DFT results

At the r2SCAN level, the Co₃Ga₂Ge(131) surface (Cmmm, #65) shows a work function φ of 4.7 eV.

At the r2SCAN level, the MgNi₄Pt(110) surface (F4̄3m, #216) shows a work function φ of 4.3 eV.

According to r2SCAN, the (111) surface of RbB6 (Pm-3m) has a work function φ of 3.7 eV.

At the PBEsol level, the (101) surface of MgTiIn2 (P4/mmm) shows a work function φ of 3.8 eV.

According to r2SCAN, the (103) surface of Cu5Ag (P4/mmm) has a work function φ of 4.7 eV.

At the r2SCAN level, the orthorhombic SrRuO₃(120) surface shows a work function φ of 4.2 eV. When SrRuO3 (Pnma) is measured, the work function is 5.3 eV.

According to r2SCAN, the TbCoSi₃(110) surface (I4mm, #107) (nonmagnetic calculation) has a work function φ of 4.2 eV.

At the r2SCAN level, the HfPtSi(210) surface (Pnma, #62) shows a work function φ of 4.4 eV.

At the r2SCAN level, the Ti₄MoN₄(310) surface (I4/m, #87) shows a work function φ of 3.0 eV.

At the r2SCAN level, the (150) surface of Mn2CoAl2B2 (Cmmm) shows a work function φ of 5.1 eV.

According to r2SCAN, the Y₃Ti₂N₄(312̄) surface (C2/m, #12) has a work function φ of 2.6 eV.

At the r2SCAN+rVV10 level, the Ta₂Cr(103) surface (I4/mmm, #139) shows a work function φ of 4.8 eV.

According to r2SCAN, the (211) surface of Zr3Zn2O (P4132) has a work function φ of 3.4 eV.

According to r2SCAN, the (20-1) surface of HfZr4N (C2/c) has a work function φ of 4.3 eV.

According to r2SCAN, the (110) surface of RhCu4 (I4/m) has a work function φ of 4.5 eV.

According to r2SCAN, the (101) surface of Co2GeAs (P21/c) (no spin) has a work function φ of 5.0 eV.

At the r2SCAN level, the Nb₃P(210) surface (P4₂/n, #86) shows a work function φ of 3.6 eV.

At the r2SCAN level, the (01-15) surface of Sc2Ni3Be (R-3m) (no spin) shows a work function φ of 3.6 eV.

At the r2SCAN level, the (012) surface of NiPt3Si4 (P21/m) (no spin) shows a work function φ of 5.0 eV.

According to r2SCAN, the (001) surface of Mg4NiIn (Immm) (no spin) has a work function φ of 4.1 eV.

At the r2SCAN level, the (100) surface of Ti2GeSi (P21/m) shows a work function φ of 3.9 eV.

According to r2SCAN, the Ba₂CaGe₂N₂(301̄) surface (P2₁/m, #11) has a work function φ of 2.6 eV.

At the r2SCAN level, the Sr₃Al₂Ge₄(311̄) surface (C2/m, #12) shows a work function φ of 3.6 eV.

At the r2SCAN level, the SrCaCoN₂(201̄) surface (C2/m, #12) shows a work function φ of 2.4 eV.